La₂PtAuAl₆ (Cm), 2 GPa by DFT-PBEsol => longest Au–neighbour distance in the first coordination sphere 2.546 Å, ΔV/V_0 -1.995 %
ordered CsAuI₁.₅Cl₁.₅ (Fmm2), ε_[001] = -1.2%, uniaxial by DFT-PBE => longest Au–neighbour distance in the first coordination sphere 2.688 Å, ⟨ε_⊥⟩ 0.246 %
AuSbSSe (Amm2), at 1 GPa by DFT-PBEsol => longest Au–neighbour distance in the first coordination sphere 2.686 Å, ΔV/V_0 -1.392 %
PdAu₇ (Cmmm) by DFT-PBEsol => longest Au–neighbour distance in the first coordination sphere 2.937 Å
Sr3Ca3Au2ZnHg (Amm2) by DFT-PBEsol => longest Au–neighbour distance in the first coordination sphere 3.377 Å
Au₃Ag₂Sn (C2/m), -2.4% (001) biaxial strain by DFT-PBEsol => longest Au–neighbour distance in the first coordination sphere 2.992 Å, ε_⊥ (normal to the (001) plane) 2.357 %
AuCuSn2 (Imm2) by DFT-PBEsol => longest Au–neighbour distance in the first coordination sphere 2.915 Å
Au₂P₃ (C2/m), 1.5 GPa by DFT-PBE => longest Au–neighbour distance in the first coordination sphere 2.354 Å, ΔV/V_0 -1.826 %
AuBiCl₄ (Cmmm), 3 GPa by PBE+D3(BJ) => longest Au–neighbour distance in the first coordination sphere 2.599 Å, ΔV/V_0 -8.272 %
Na₄Au₃ (Cmmm), -0.5% (001) biaxial strain by DFT-PBEsol => longest Au–neighbour distance in the first coordination sphere 3.058 Å, ε_⊥ (normal to the (001) plane) 0.137 %
AuAg₂In₃ (Amm2), ε_[100] = +1%, uniaxial by DFT (LDA) => longest Au–neighbour distance in the first coordination sphere 3.262 Å, ⟨ε_⊥⟩ -0.469 %
AuBiNb₂O₆ (Pmm2) by DFT-PBEsol => longest Au–neighbour distance in the first coordination sphere 3.197 Å
AuInTe2 (P-6m2), at 2 GPa by DFT (LDA) (remark: doubtful) => longest Au–neighbour distance in the first coordination sphere 2.938 Å
K₄AgAuBi₂ (C2/m), +0.5% (100) biaxial strain by DFT-r2SCAN => longest Au–neighbour distance in the first coordination sphere 2.762 Å, ε_⊥ (normal to the (100) plane) -0.390 %
PdAuSn₈ (C222), ε_[010] = -1.6%, uniaxial by DFT-PBEsol => longest Au–neighbour distance in the first coordination sphere 2.902 Å, ⟨ε_⊥⟩ 0.524 %
La₂IrAuSi₂ (Imm2) by DFT-PBEsol => longest Au–neighbour distance in the first coordination sphere 2.501 Å
LaAu (Cmcm) by DFT-PBEsol => longest Au–neighbour distance in the first coordination sphere 3.198 Å
Pt₁₀AuAlP₂ (Pmmm), +2.25% (001) biaxial strain by DFT-PBE => longest Au–neighbour distance in the first coordination sphere 2.913 Å, ε_⊥ (normal to the (001) plane) -3.121 %
CoAuSe4 (P21/c), +2% biaxial strain in the (001) plane by DFT-PBE => longest Au–neighbour distance in the first coordination sphere 3.055 Å, ε_⊥ (normal to the (001) plane) -1.449 %
AuInSn (Amm2) by DFT-r2SCAN => longest Au–neighbour distance in the first coordination sphere 2.904 Å
AgAuTe (Cmcm), -3% uniaxial strain along [001] by DFT-PBEsol => longest Au–neighbour distance in the first coordination sphere 2.932 Å, ⟨ε_⊥⟩ 0.407 %
Mn3AuZn2 (Cmmm), -1.6% uniaxial strain along [001] by DFT-PBEsol => longest Au–neighbour distance in the first coordination sphere 2.754 Å, ⟨ε_⊥⟩ 0.816 %
AgSb₂Au (Cmmm), 1.5 GPa by DFT (LDA) => longest Au–neighbour distance in the first coordination sphere 3.187 Å, ΔV/V_0 -1.738 %
ThAu (Cmcm) by DFT-r2SCAN => longest Au–neighbour distance in the first coordination sphere 3.282 Å
Ni₂AuIn₃ (Cccm), 7.5 GPa by DFT-PBEsol => longest Au–neighbour distance in the first coordination sphere 2.688 Å, ΔV/V_0 -5.557 %
AuAg9In2 (Cmmm), +1.2% biaxial strain in the (001) plane by DFT-PBE => longest Au–neighbour distance in the first coordination sphere 3.006 Å, ε_⊥ (normal to the (001) plane) -1.915 %
AuTe₂I (Pmma), +3% (010) biaxial strain by DFT-r2SCAN => longest Au–neighbour distance in the first coordination sphere 2.713 Å, ε_⊥ (normal to the (010) plane) -1.418 %
AuBiTe₂O₈ (P2), 8 GPa by DFT-PBEsol => longest Au–neighbour distance in the first coordination sphere 2.226 Å, ΔV/V_0 -13.77 %
AgAuO (Cmme), ε_[100] = +2.4%, uniaxial by DFT-PBEsol => longest Au–neighbour distance in the first coordination sphere 1.997 Å, ⟨ε_⊥⟩ -1.023 %
AuAg₂Cu₂In₇ (P2), -1% (001) biaxial strain by DFT-r2SCAN => longest Au–neighbour distance in the first coordination sphere 3.697 Å, ε_⊥ (normal to the (001) plane) 1.204 %
AuCuHg2Si2 (F222), at 10 GPa by DFT-PBEsol => longest Au–neighbour distance in the first coordination sphere 2.756 Å, ΔV/V_0 -7.476 %
epsilon-AuSn₂, +0.75% (001) biaxial strain by DFT-PBE => longest Au–neighbour distance in the first coordination sphere 2.888 Å, ε_⊥ (normal to the (001) plane) -0.851 %